Calculated properties

MoNi2Rh2 (space group #12); r2SCAN; magnetization 0.16 T; spin polarization at the Fermi level -18 %
Cs2LiCdF6 (space group #225); r2SCAN; magnetization 0.071 T; spin polarization at the Fermi level -100 %
NbCoNi6 (space group #12); r2SCAN; magnetization 0.50 T; spin polarization at the Fermi level -39 %
NaLiPuBr6 (space group #163); r²SCAN+U; magnetization 0.17 T
YMn6Ga2Sn4 (space group #191); r2SCAN; magnetization 1.02 T; spin polarization at the Fermi level -29 %
YZrGe (space group #139); r2SCAN; magnetization 0.12 T; spin polarization at the Fermi level -4 %
Ba2Ni7F18 (space group #2); r²SCAN+U; magnetization 0.070 T
Ba4Mg3Zn (space group Pmm2); r2SCAN; magnetization 0.025 T; spin polarization at the Fermi level 27 %